Calculated properties

Compound & Case & Theory & Remark & Result \\
\hline
bare AlN (10-10) substrate & surface Al atom (bonded to 4 N, and to Ga of the adsorbate; 1.0 Å below the adsorbate-free surface's top heavy atom) beside reacted GaMe3 (split into CH3Ga (on Al and N) and 2 × CH3 (on Al)), surface concentration Γ = 1.08 nm⁻² & HSE06 ΔSCF on r2SCAN+rVV10 geometries & its lab check passed, but had no case like this; its calibration, in a metal, may not carry over; other products may be lower & binding energy Eb of the aluminum 2p3/2 level with respect to the vacuum level of the surface without adsorbates (calibrated to one measured line) 77.44 eV \\
fluorinated α-Al2O3(0001), with 5.1 terminal F and 5.1 bridging F per nm² & - & r2SCAN ΔSCF on r2SCAN+rVV10 geometries & its lab check passed, but had no case like this; its calibration, in a metal, may not carry over & BE(Al 2p3/2) relative to E_vac for interior atoms ~6 Å beneath the surface (single-line experimental calibration) 82.73 eV \\
bare NiAl (110) substrate & surface Al atom (bonded to 6 Ni and 3 Al, and to N of the adsorbate; 0.2 Å above the adsorbate-free surface's top heavy atom) beside intact adsorbed SiH3(NMe2), surface concentration Γ = 1.08 nm⁻² & PBEsol ΔSCF on r2SCAN+rVV10 geometries & its lab check passed, but had no case like this; its calibration, in a metal, may not carry over & BE(Al 2p3/2) relative to the Fermi edge with single-line experimental calibration 72.87 eV \\
bare RuAl (110) substrate & Al atom (bonded to 2 C and Cl, and to 2 Ru and Al of the surface) of intact adsorbed AlMe2Cl, surface concentration Γ = 1.00 nm⁻² & PBEsol ΔSCF on r2SCAN+rVV10 geometries & its lab check passed, but had no case like this; its calibration, in a metal, may not carry over; at best metastable, as a reacted form is lower & BE(Al 2p3/2) relative to the Fermi edge with single-line experimental calibration 72.89 eV \\
clean Si(100)-p(2×2) with buckled dimers & Al atom (bonded to 3 N, and to Si of the surface) of intact adsorbed Al(NMe2)3, surface concentration Γ = 0.85 nm⁻² & PBEsol ΔSCF on r2SCAN+rVV10 geometries & its lab check passed, but had no case like this; its calibration, in a metal, may not carry over & binding energy Eb of the aluminum 2p3/2 level with respect to the vacuum level of the surface without adsorbates (calibrated to one measured line) 78.85 eV \\
α-cristobalite SiO2 (101) with silanol number αOH = 4.9 nm⁻² (single silanols) & Al atom (in C4H10AlO; bonded to O and C, and to 2 O of the surface) of the adsorbed product of the step O-H* + AlMe2(OiPr) → O-AlMe(OiPr)* + CH4, surface concentration Γ = 0.61 nm⁻² & PBEsol ΔSCF on r2SCAN+rVV10 geometries & its lab check passed, but had no case like this; its calibration, in a metal, may not carry over; the product may have lower forms & binding energy Eb of the aluminum 2p3/2 level with respect to the vacuum level of the surface without adsorbates (calibrated to one measured line) 79.30 eV \\
bare Al(111) & surface Al atom (bonded to 9 Al, and to C of the adsorbate; 0.2 Å above the adsorbate-free surface's top heavy atom) beside intact adsorbed acetic acid, coverage 0.91 per nm² & PBEsol ΔSCF on r2SCAN+rVV10 geometries & its lab check passed, but had no case like this & BE(Al 2p3/2) relative to the Fermi edge with single-line experimental calibration 72.62 eV; ΔBE(Al 2p3/2) vs. the substrate peak -0.02 eV \\